1. amorphous InGaZnO4, O atom (bonded to 2 Ga and 1 Zn; 3.85 Å from the defect) at interstitial H (charge +1; as a hydroxyl; nearest metals Ga at 2.5 Å, Ga at 2.6 Å, In at 2.6 Å, Ga at 2.9 Å and Zn at 3.1 Å): HSE06 on r2SCAN geometries (remark: such values missed their lab check; a learned potential made the glass) ¹⁷O quadrupolar coupling constant C_Q 5.60 MHz
2. amorphous In-Ga-Zn-O (In:Ga:Zn = 2:2:1), O atom (bonded to 3 In and 1 Ga; to 3 In without the defect; 3.05 Å from the defect) at interstitial H (charge +1; as a hydroxyl; nearest metals Ga at 2.3 Å, Zn at 2.5 Å, Zn at 2.9 Å, In at 3.0 Å and In at 3.1 Å): DFT-r2SCAN (remark: such values missed their lab check; a learned potential made the glass) ¹⁷O quadrupolar coupling constant C_Q -1.41 MHz, EFG tensor asymmetry 0.35
3. amorphous In-Ga-Zn-O (In:Ga:Zn = 5:1:3), O atom (neighbours In at 2.12 Å (which has 6 O), In at 2.14 Å (6 O), In at 2.20 Å (5 O), In at 2.25 Å (6 O); 2.53 Å from the defect) at interstitial H (charge -1; as H on metal; nearest metals In at 1.9 Å, In at 1.9 Å, In at 2.5 Å, In at 2.8 Å and Zn at 3.3 Å): HSE06 on r2SCAN geometries (remark: such values missed their lab check; a learned potential made the glass; usually not the lowest form at this charge; the sign means little, as η is near 1) ¹⁷O quadrupolar coupling constant C_Q 1.74 MHz, EFG tensor asymmetry 0.92
4. amorphous In-Ga-Zn-O (In:Ga:Zn = 4:2:3), O atom (bonded to 1 In, 1 Ga and 2 Zn; 3.63 Å from the defect) at an O vacancy (charge +2; the missing O was bonded to 1 In, 2 Ga and 1 Zn; nearest metals In at 2.2 Å, Ga at 2.2 Å, Ga at 2.4 Å, Zn at 3.1 Å and Ga at 3.2 Å): LAK on r2SCAN geometries (remark: such values missed their lab check; a learned potential made the glass; the structure isn't a minimum in HSE06) ¹⁷O quadrupolar coupling constant C_Q 1.83 MHz
5. amorphous In-Ga-Zn-O (In:Ga:Zn = 1:2:1), O atom (bonded to 1 In, 1 Ga and 1 Zn at 1.81 to 2.08 Å), sample 1, generated by quenching, no defect introduced: LAK on r2SCAN geometries (remark: such values missed their lab check; a learned potential made the glass) ¹⁷O quadrupolar coupling constant C_Q 4.57 MHz
6. amorphous In-Ga-Zn-O (In:Ga:Zn = 2:1:1), O atom (bonded to 1 In, 1 Ga and 2 Zn; 3.04 Å from the defect) at interstitial H (charge -1; as H on metal; nearest metals In at 1.7 Å, In at 2.1 Å, Zn at 2.5 Å, In at 3.2 Å and In at 3.4 Å): HSE06 on r2SCAN geometries (remark: such values missed their lab check; a learned potential made the glass; usually not the lowest form at this charge; includes a lasting rearrangement of the glass) ¹⁷O quadrupolar coupling constant C_Q 3.97 MHz
7. amorphous In-Ga-Zn-O (In:Ga:Zn = 3:1:2), O atom (bonded to 1 In, 1 Ga and 1 Zn; 2.39 Å from the defect) at interstitial H (charge +1; as a hydroxyl; nearest metals Zn at 2.5 Å, In at 2.7 Å, Ga at 2.8 Å, Ga at 3.0 Å and In at 3.1 Å): HSE06 on r2SCAN geometries (remark: such values missed their lab check; a learned potential made the glass; the structure isn't a minimum in HSE06) ¹⁷O quadrupolar coupling constant C_Q 5.09 MHz